Simulation summary

Task: estimate the rSCAN result for Ga2Al2AsP3 (Fmm2) (-1% uniaxial strain along [010]).
Answer: hole mass (harmonic mean over directions) 0.264 m_e

Q: What does DFT (r2SCAN) give for pyrite-type RuS2 (Pa-3, #205) (at 6 GPa)?
A: The hole mass (harmonic mean over directions) is 0.939 m_e.